DFT results

formula; space group; theory; result
Ni3VS4; P-43m; GGA-PBE; formation energy -0.62 eV/atom
tetragonal Rh7Ga8; #139; r²SCAN; "density 10.31 g/cm³; energy above competing phases 45 meV/atom; cohesive energy 4.69 eV/atom; states at Fermi level 0.37 per eV per atom"
hexagonal Y3Ni4I; #187; r²SCAN+rVV10; "density 6.33 g/cm³; energy above competing phases 29 meV/atom; cohesive energy 4.83 eV/atom; states at Fermi level 0.79 per eV per atom"
trigonal LiZrTe2; #164; r²SCAN+rVV10; volume 24.7 Å³/atom